According to r²SCAN, slip by 1/2[1-10] on (111) in AlN in F-43m (in the glide set) (remark: not checked against measurements) has an unstable SFE with out-of-plane relaxation only of 8669 mJ/m², a fraction of the full slip at which the generalized stacking fault energy peaks, relaxed only along the normal of 0.5 and a maximum restoring stress, relaxation along the plane normal only of 100.96 GPa.

According to rev-vdW-DF2, Ti₃P in #86 has a cell volume per atom of 15.2 Å^3/atom.

According to ωB97M-V/SMD//B3LYP-D4, the second transition state in the aqueous cleavage of the Ge-Si bond of GeF3-SiH3 (a cluster model of SiGe) by F⁻ (3 further explicit waters, etchant at 1 mol/L, associative path; at this point: Ge-O forms) has a Ge–Si(leaving group) Wiberg bond index of 0.90, an intrinsic atomic orbital partial charge on the central germanium atom of 1.46 e, an IAO partial charge of the leaving silicon atom of 0.42 e and a Ge-O Wiberg bond order (forming bond) of 0.14.

According to rev-vdW-DF2, the transition state for diffusion of H into the stepped Mo(321) surface (hydrogen coverage 1.8 nm⁻², connecting the most favorable sites on the surface and at most 2.15 Å beneath it) has a frozen-host vibration frequency of the hydrogen atom for the softer of its two modes transverse to the path of 1264 1/cm and a ν⊥(H) (higher of two modes perpendicular to the path, fixed host) of 1874 1/cm.

According to rev-vdW-DF2, HCHO on the Al/Rh-terminated (110) surface of RhAl has a zero-point energy change on adsorption (ΔZPE) of 0.09 eV, a net Bader charge of the adsorbate of -0.83 e, a work function change upon adsorption at one adsorbate per 1.01 nm² of -0.15 eV and a highest unscaled harmonic adsorbate frequency ω_max of 3006 1/cm.

According to HSE06, O at an interstitial site in amorphous In-Zn oxide (In:Zn = 1:3 at. ratio) (at a site where it rests at charge 0 as a peroxide ion, with O bonded to Zn at 1.98 Å, In at 2.18 Å, and O bonded to Zn at 1.94 Å, Zn at 2.08 Å, In at 2.27 Å) (remark: a learned potential made the glass; not checked against measurements, and a related check on crystals missed; the RPA puts such levels lower in energy; one site in one model; includes a lasting rearrangement of the glass) has a charge-state transition level (0/2-) under the CBM of 0.68 eV.

At the rev-vdW-DF2 level, solid Rh(C6H4F3)(PMe3)(C2H4) (C6H4F3 has SMILES FC(F)(F)[c-]1cccc1) (molecular crystal, space group Pbca, 8 formula units per primitive cell) shows a d_avg(Rh–C) of 2.229 Å, a d_avg(Rh–P) of 2.225 Å, a shortest intermolecular d(F···H) of 2.44 Å, a shortest intermolecular d(C···H) of 2.78 Å, a shortest intermolecular d(F···C) of 3.08 Å and a shortest intermolecular d(Rh···C) of 3.96 Å.

At the r²SCAN level, Nb segregant at the Ti-terminated Mo(110)/TiN(111) coincidence interface (most open Mo site, solute density 1/0.98 nm⁻², coincidence cell 14:13, twist 0.8°, ε(TiN) = 0.2%, -2.7%) (remark: not checked against measurements; an idealized interface, with no sites tried inside the TiN) shows a solute segregation energy, referenced to a substitutional site in bulk Mo (negative values favour segregation) of 0.16 eV.

According to PBE0-D3(BJ)//ωB97X-D3(BJ), the gas-phase silylation Ir(EtCp)(cod) + SiH4 → Ir(SiH3)(cod) + EtCpH (EtCpH: 1-ethylcyclopentadiene, cod: 1,5-cyclooctadiene) (remark: not checked against measurements) has a ΔHTS (298 K, singlet, step 2 of 2, vs. separated reactants) of 105.2 kJ/mol.

At the harmonic transition-state theory on r2SCAN+rVV10//rev-vdW-DF2 level, the reaction Ru(cyclo[C(CH(CH3)2)CHCHC(CH2)CHCH])(tmm)* → Ru(tmm)* + cyclo[C(CH(CH3)2)CHCHC(CH2)CHCH]* on Ru(0001) (tmm: trimethylenemethane) (remark: the same calculation in rev-vdW-DF2 missed its lab check on barriers; close to its periodic image, so may depend on the cell's size; the barrier may be too low, as DFT didn't follow the whole path) shows a log10 of the forward rate constant in s⁻¹ at 200 °C of 3.8, a log10 of the forward rate constant in s⁻¹ at 300 °C of 5.3, a log10 of the forward rate constant in s⁻¹ at 400 °C of 6.3 and a 300 °C reverse rate constant per site at unit coverages, log10(k/s⁻¹) of 3.1.

According to harmonic transition-state theory on rev-vdW-DF2, the reaction Si(CH3)(N(C(CH3)(NCH(CH3)2))(CH(CH3)2))* → iPr-amd* + SiCH3* on Cu(111) (iPr-amd: N,N'-diisopropylacetamidinate) (remark: this method missed its lab check on barriers) has a log10 of the forward rate constant in s⁻¹ at 200 °C of 6.9, a log10 of the forward rate constant in s⁻¹ at 300 °C of 7.8, a log10 of the forward rate constant in s⁻¹ at 400 °C of 8.4 and a 300 °C reverse rate constant per site at unit coverages, log10(k/s⁻¹) of 8.9.

According to r2SCAN-D4//ωB97X-D3(BJ), the gas-phase dissociative electron attachment e⁻ + HC3N → NCC⁻ + CH (parent molecule: cyanoacetylene) (remark: not checked against measurements) has a thermodynamic threshold energy at 0 K of 6.24 eV.

At the harmonic transition-state theory on rev-vdW-DF2 level, the step in which adsorbed Ir(CH₂CHCH₂)₃ and adsorbed O react to give adsorbed Ir(CH₂CHCH₂)₂(CH₂CCH₂) and adsorbed OH on Ir(211) (remark: this method missed its lab check on barriers; a much lower path may exist) shows a log10 k_fwd (s⁻¹ per site, unit coverages) at 200 °C of -13.0, a log10 k_fwd (s⁻¹ per site, unit coverages) at 300 °C of -8.5, a log10 k_fwd (s⁻¹ per site, unit coverages) at 400 °C of -5.3 and a 300 °C reverse rate constant per site at unit coverages, log10(k/s⁻¹) of -14.2.

At the ωB97X-D3(BJ) level, gaseous VO(OH)3⁻ (doublet, anion of: trihydroxooxovanadium) shows a zero-point vibrational energy (ZPVE) of 1.159 eV, a lowest harmonic vibrational wavenumber of 113 1/cm and a highest harmonic vibrational frequency of 3895 1/cm.

At the HSE06 ΔSCF on r2SCAN geometries level, a metal with a share of the trapped electrons at interstitial H (charge -1; with two electrons trapped on metals) in amorphous gallium zinc oxide with an atomic Ga:Zn ratio of 1:2 (remark: not checked against measurements; a learned potential made the glass; some sites may ionize in a larger cell; some sites include a lasting rearrangement of the glass; most sites are probably less stable than at charge +1) shows a 1σ spread of the Ga 2p core-level binding-energy shift over 5 sites where that atom is Ga of 0.28 eV and a 1σ spread of the Zn 2p core-level binding-energy shift over 9 sites where that atom is Zn of 0.30 eV.

According to PBEsol with a finer k-mesh on r2SCAN+rVV10 geometries, a shorted capacitor of polar (Pca21) Hf0.5Zr0.5O2 (001) between W(110) electrodes (8 cation planes thick, ordered alloy, bcc W strained to fit the film, abrupt single-domain model, polarization counted from cubic fluorite, with 1/2 H added for each outermost cation at its top interface, at the bottom electrode) (remark: the same calculation in r2SCAN+rVV10 missed its lab check; includes any change in the interface's bonding) has a ΔΦB for electrons (P away from electrode − P toward electrode) of -0.26 eV.